tetragonal Ba$_5$Bi$_3$O in I4/mcm, #140 by r2SCAN+rVV10 => shear elastic modulus 20 GPa, Young's modulus E 49 GPa
Y5Ir2Te2 in Cmce by r2SCAN+rVV10 => shear elastic modulus 31 GPa, Young's modulus E 81 GPa
monoclinic TlTaO$_4$ in P2/c, #13 by r²SCAN => shear elastic modulus 54 GPa, Young's modulus E 145 GPa
La3Cu3In in Cmcm by r²SCAN => shear elastic modulus 17 GPa, Young's modulus E 47 GPa
Zr4PtGa in P4/mcc by r²SCAN => shear elastic modulus 30 GPa, Young's modulus E 85 GPa
orthorhombic HfTi in Cmcm, #63 by r²SCAN => shear elastic modulus 60 GPa, Young's modulus E 153 GPa
tetragonal Sr$_8$HgBi$_5$ in I$\bar{4}$, #82 by LDA => shear elastic modulus 15 GPa, Young's modulus E 40 GPa
orthorhombic Sc$_3$Ge$_7$ in Cmmm, #65 by r2SCAN+rVV10 => shear elastic modulus 49 GPa, Young's modulus E 125 GPa